Calculated properties

Q: What does harmonic transition-state theory on r²SCAN+rVV10//rev-vdW-DF2 give for the reaction CHC* + O* → C2* + OH* on Co(0001) (remark: the same calculation in rev-vdW-DF2 missed its lab check on barriers)?
A: The log10 of the site-normalized forward rate constant in s⁻¹ at unit coverages, 200 °C is 1.2, the log10 of the site-normalized forward rate constant in s⁻¹ at unit coverages, 300 °C is 3.3, the log10 of the site-normalized forward rate constant in s⁻¹ at unit coverages, 400 °C is 4.8 and the log10 of the reverse rate constant in s⁻¹ at 300 °C, per site at unit coverages is 7.1.

Q: What does harmonic transition-state theory on RPBE//rev-vdW-DF2 give for AlO* + * → Al* + O* on W(110), with * a surface site?
A: The log10 of the forward rate coefficient in s⁻¹ at 200 °C is 12.0, the log10 of the forward rate coefficient in s⁻¹ at 300 °C is 12.1, the log10 of the forward rate coefficient in s⁻¹ at 400 °C is 12.2 and the log10 of the reverse rate constant in s⁻¹ at 300 °C, per site at unit coverages is 8.2.

Q: What does harmonic transition-state theory on optB88-vdW//rev-vdW-DF2 give for the reaction cyclo[C(CH2CH3)CH(O)CHCHCHCH]* → PhEt* + O* on Ru(10-15) (PhEt: ethylbenzene) (remark: the same calculation in rev-vdW-DF2 missed its lab check on barriers)?
A: The log10 of the forward rate coefficient in s⁻¹ at 200 °C is 11.9, the log10 of the forward rate coefficient in s⁻¹ at 300 °C is 12.2, the log10 of the forward rate coefficient in s⁻¹ at 400 °C is 12.4 and the log10 of the reverse rate constant in s⁻¹ at 300 °C, per site at unit coverages is -1.9.

Task: estimate the harmonic transition-state theory on RPBE//rev-vdW-DF2 result for the reaction AlBrCl3* → AlCl3* + Br* on Al-terminated Al3Ta(110).
Answer: log10 of the forward rate coefficient in s⁻¹ at 200 °C 12.1, log10 of the forward rate coefficient in s⁻¹ at 300 °C 12.1, log10 of the forward rate coefficient in s⁻¹ at 400 °C 12.1 and log10 of the reverse rate constant in s⁻¹ at 300 °C, per site at unit coverages 7.7